Computed values

formula, symmetry, theory, result
Hf4Ir7Ge6, Im-3m, DFT-r2SCAN, hafnium electric field gradient (Vzz) 46.2 ×10²¹ V/m²; EFG asymmetry parameter η at the Hf site 0.00; modulus of the hafnium nuclear quadrupole coupling e²Qq/h 3766 MHz; maximum hafnium nuclear quadrupole resonance (NQR) frequency 807 MHz; germanium electric field gradient (Vzz) 1.06 ×10²¹ V/m²; EFG asymmetry parameter η at the Ge site 0.00
Ga4PtCa, "Cmcm, No. 63", DFT-r2SCAN, calcium electric field gradient (Vzz) 2.17 ×10²¹ V/m²; EFG asymmetry parameter η at the Ca site 0.22; modulus of the calcium nuclear quadrupole coupling e²Qq/h 2.14 MHz; maximum calcium nuclear quadrupole resonance (NQR) frequency 0.456 MHz
NiLi2F4, "Imma, No. 74", r2SCAN+U, hole mass along the b-axis 10 m0; hole mass along the a-axis 46 m0
SnPd2Y2, "Cmmm, No. 65", DFT-r2SCAN, ωp 4.50 eV; root mean square (RMS) electron velocity on the Fermi surface 6.30 ×10⁵ m/s; ρ0 × λ 16.4 ×10⁻¹⁶ Ω m²; minimum unscreened plasma frequency 3.18 eV; maximum plasma frequency 5.26 eV; electrical resistivity times electron mean free path (ρ·λ) for transport along the best axis 13.3 ×10⁻¹⁶ Ω m²
CdAg2SiTeS3, "Cm, No. 8", DFT-r2SCAN, m*_DOS (electrons) 0.20 m0; Nc at room temperature 2.2e+18 cm^-3; gap to the next-higher conduction band 1.31 eV; mh* 0.86 m0; density of states effective mass of holes 1.7 m0; effective density of states at the valence band edge at room temperature 5.8e+19 cm^-3
AlGaNi4Ti2, "P4/mmm, No. 123", DFT-r2SCAN, ε2^inter(3 eV) 21; ε2^inter(5 eV) 7.6
AlZn6Ca2, "P-3m1, No. 164", DFT-r2SCAN, volume per atom 18.5 Å^3/atom
Ga3Mg2, "P4/mbm, No. 127", DFT-r2SCAN, Ga 4s orbital occupancy per atom 1.2; Ga 4s-band center vs. EF (occupied states) -6.57 eV; Ga 4p orbital occupancy per atom 2.7; Ga 4p-band center vs. EF (occupied states) -3.47 eV
GaIr2MgSr2, "Ibam, No. 72", DFT-r2SCAN, real part of the dielectric constant at a wavelength of 633 nm 0.11; imaginary permittivity ε″ at 633 nm 22
Al6Ni5Mg, "Cmmm, No. 65", DFT-r2SCAN, ε2^inter(3 eV) 11; ε2^inter(5 eV) 13
MgHg2CdS4, I-42m, r2SCAN+rVV10, ΔE(VB1–VB2) 0.00 eV
Co2HfSi2, "I4/mmm, No. 139", DFT-r2SCAN, volume per atom 13.1 Å^3/atom
Rh2SrSb2, "C2/m, No. 12", DFT-r2SCAN, DOS(EF) (with SOC) 0.37 per eV per atom
ZnY2Ge2, "C2/m, No. 12", DFT-r2SCAN, density of states at the Fermi level 0.33 per eV per atom
SrLa2Ag2, P4/mbm, DFT-r2SCAN, PDOS(EF) of strontium 4d orbitals per eV per atom of Sr 1.08; PDOS(EF) of lanthanum 5d orbitals per eV per atom of La 1.93; PDOS(EF) of lanthanum 4f orbitals per eV per atom of La 0.18; PDOS(EF) of silver 4d orbitals per eV per atom of Ag 0.050
Ga4Ni4Ca, "P4_2/nmc, No. 137", DFT-r2SCAN, Ni 3d orbital occupancy per atom 8.9; Ni 3d-band center vs. EF (occupied states) -1.95 eV; Ga 4s orbital occupancy per atom 1.2; Ga 4s-band center vs. EF (occupied states) -7.01 eV; Ga 4p orbital occupancy per atom 2.5; Ga 4p-band center vs. EF (occupied states) -3.61 eV